Computed values

Task: estimate the r²SCAN ΔSCF on r²SCAN+rVV10 geometries result for an N atom (bonded to 2 H and C, and to Si of the surface) of intact adsorbed aniline on bare β-Si3N4(10-10) (coverage 0.76 per nm²) (remark: its lab check passed, but had no case like this; at best metastable, as a reacted form is lower; a bond of the surface opens).
Answer: N 1s core ionization energy (relative to the vacuum level of the surface with no adsorbate, calibrated using one experimental peak) 408.61 eV, N 1s chemical shift referenced to the substrate's own N 1s line 5.10 eV, initial-state N 1s chemical shift referenced to the substrate signal 4.13 eV and core-hole screening contribution to the N 1s BE shift relative to the substrate signal 0.97 eV

Task: estimate the RPBE ΔSCF on r²SCAN+rVV10 geometries result for an N atom (bonded to 2 C and Ti, and to W of the surface; one of 3 alike) of intact adsorbed Ti(NMe2)4 on bare W(110) (coverage 0.88 per nm²) (remark: its lab check passed, but had no case like this; at best metastable, as a reacted form is lower).
Answer: N 1s core-level binding energy (CLBE, Fermi-level reference, aligned to one measured peak) 398.66 eV

Task: estimate the r²SCAN ΔSCF on r²SCAN+rVV10 geometries result for an N atom (bonded to 2 C and Hf; one of 2 alike) of intact adsorbed Hf(NEtMe)4 on clean Ir(111) (surface concentration Γ = 0.63 nm⁻²) (remark: its lab check passed, but had no case like this).
Answer: N 1s core-level binding energy (CLBE, Fermi-level reference, aligned to one measured peak) 397.22 eV

Q: What does r²SCAN ΔSCF on r²SCAN+rVV10 geometries give for an N atom (in C7H19N2Sn; bonded to 2 C and Sn, and to Zn of the surface; one of 2 alike) of the adsorbed product of the step O-H* + Sn(iPr)(NMe2)3 → O-Sn(iPr)(NMe2)2* + HNMe2 on hydroxylated wurtzite ZnO(0001) with a bridging OH density of 5.6 × 10¹⁴ cm⁻² (surface concentration Γ = 0.92 nm⁻²) (remark: its lab check passed, but had no case like this; the slab has an unscreened polarization field; the slab's own field lowers the top's lines by roughly 0.2 eV against the substrate's; the product may have lower forms)?
A: The N 1s core ionization energy (relative to the vacuum level of the surface with no adsorbate, calibrated using one experimental peak) is 401.42 eV.

Task: estimate the r²SCAN ΔSCF on r²SCAN+rVV10 geometries result for an N atom (in C4H13N2Si; bonded to 2 C and Si, and to Al of the surface) of the adsorbed product of the step O-H* + SiH(NMe2)3 → O-SiH(NMe2)2* + HNMe2 on chlorine-passivated α-Al2O3(0001), 5.1 terminal Cl + 5.1 bridging OH per nm² (surface concentration Γ = 0.73 nm⁻²) (remark: its lab check passed, but had no case like this; the product may have lower forms).
Answer: N 1s core ionization energy (relative to the vacuum level of the surface with no adsorbate, calibrated using one experimental peak) 406.72 eV

Task: estimate the PBEsol ΔSCF on r²SCAN+rVV10 geometries result for a surface N atom (bonded to 5 Ti, and to W of the adsorbate; level with the adsorbate-free surface's top heavy atom) beside intact adsorbed WCl5 on clean TiN(100) surface (surface concentration Γ = 0.86 nm⁻²) (remark: its lab check passed, but had no case like this).
Answer: N 1s core-level binding energy (CLBE, Fermi-level reference, aligned to one measured peak) 397.92 eV and N 1s chemical shift referenced to the substrate's own N 1s line 0.49 eV

Q: What does PBEsol ΔSCF on r²SCAN+rVV10 geometries give for an N atom (bonded to 2 C and Ta, and to Si of the surface) of intact adsorbed Ta(NMe2)5 on clean NiSi(010) (Pnma setting, b the shortest axis) (surface concentration Γ = 0.44 nm⁻²) (remark: its lab check passed, but had no case like this; the thin slab distorts; the surface is metastable, as it has a lower form; at best metastable, as a reacted form is lower)?
A: The N 1s core-level binding energy (CLBE, Fermi-level reference, aligned to one measured peak) is 400.06 eV.

Task: estimate the HSE06 ΔSCF on r²SCAN+rVV10 geometries result for an N atom (in C4H13N2OZr; bonded to 2 C and Zr, and to Ga of the surface) of the adsorbed product of the step O-Zr(NMe2)3* + H2O → O-Zr(NMe2)2(OH)* + HNMe2 (earlier: Zr(NMe2)4 binds at O-H and loses NMe2 as HNMe2) on amorphous InGaZnO4 with 6.9 OH per nm² (coverage 0.86 per nm²) (remark: its lab check passed, but had no case like this; one small patch, and a learned potential made the glass; the surface is metastable, as it has a lower form; the product may have lower forms).
Answer: N 1s core ionization energy (relative to the vacuum level of the surface with no adsorbate, calibrated using one experimental peak) 403.66 eV